We ran mBEEF on C₁₆H₂₄B₂P₂ (P1̄, triclinic) (pressure: 0.5 GPa) and found that its CBM effective mass is 2.24 m₀.

When ScRh2Ga4 (R-3m) is calculated with GGA-PBEsol, the DOS within ~0.2 eV of E_F is 0.491 states/eV per atom, the G_H is 37.94 GPa, the isotropic Young's modulus in the Voigt–Reuss–Hill (VRH) scheme is 104.1 GPa, the second-order elastic constant C11 is 212.6 GPa, the second-order elastic constant C12 is 128.0 GPa and the second-order elastic constant C13 is 77.43 GPa.

We ran PET-OMat-S (machine-learned potential) on Cu₂MoTaTi₂ (P4mm, tetragonal) and found that its formation energy is -0.15 eV/atom.

When Rh₂Ru₃Sc₆ (Immm, orthorhombic) is calculated with PBEsol+DMFT, the largest local d moment surviving at long times in the paramagnet is 0.058 μB, the max. d-shell μ_inst is 1.418 μB and the quasiparticle mass enhancement factor m*/m_b is 1.046.